Computed values

PBEsol run on TaNb2C3 (Immm), (001) surface, 4.8 Å film finished: calculated bandgap = 0.0 eV
r2SCAN run on AlB3P2Sb2 (Cmm2), Si dopant on a B site (Si_{B}) (next to 2 P and 2 Sb), 1 in 12 finished: lattice constant a = 7.368 Å, cell length b = 7.351 Å, length of lattice vector c = 5.170 Å, doped-site bond distance d_avg, averaged over the 4 nearest neighbours = 2.468 Å, change in cell volume per atom = 2.647 %
SevenNet-l3i5 (machine-learned potential) run on LaYH6O6 (P-6), neutral H vacancy (site 2 of 2), 28-atom cell, from the pure elements finished: ΔEf = 2.5 eV
PBE run on Ga8P5N3 (I4/mmm) finished: enthalpy of formation = 0.3 eV per atom
r2SCAN run on Cs2PtC2(11-20) slab (P-3m1), 5.8 Å film finished: EA = 0.3 eV
PBEsol run on W2MoN3 (P-6m2), neutral B in an interstitial position (B_{i}), under +2% of biaxial strain in the (0001) plane, 24-atom cell finished: electronic density of states near the Fermi level (within about 0.4 eV) = 0.393 states/eV per atom
PBE run on PtCoOSe (R3m) finished: average band velocity magnitude at EF = 3.144 10⁵ m/s
revPBE run on Al3PAs2 (I-4m2), (100) surface, 10.0 Å film (remark: doubtful: it includes the strain energy of another functional's geometry) finished: surface energy per unit area = 0.7 J m-2
PBE run on 2H-aluminum phosphide(11-20) slab, 3.9 Å film finished: ionization potential = 6.0 eV
PBEsol run on MgZnSiO4 (Imma), Cu substituting for Zn, 1 in 4 finished: total spin magnetic moment of the cell = 0.998 μ_B, highest spin moment of any atom = 0.594 μ_B
PBEsol run on Sn2AuAg4In5 (Cm) finished: electronic density of states near the Fermi level (within about 0.4 eV) = 0.390 states/eV per atom
r2SCAN run on Ta3CN2 (R32), neutral vacant N site (Va_{N}), 24-atom cell finished: electronic density of states near the Fermi level (within about 0.4 eV) = 0.413 states/eV per atom
LDA run on WMoC (P21/c), (001) surface, 9.1 Å film finished: electron work function = 4.2 eV
HSE06 run on In3GaSe3S, two-dimensional (2D) nanosheet finished: calculated bandgap = 2.3 eV
PBEsol run on TaNb2N3 (R32) finished: enthalpy of formation = -1.4 eV per atom
SevenNet-0 (machine-learned potential) run on ordered Hf0.75Ti0.25S2, two-dimensional (2D) nanosheet finished: enthalpy of formation = -1.5 eV per atom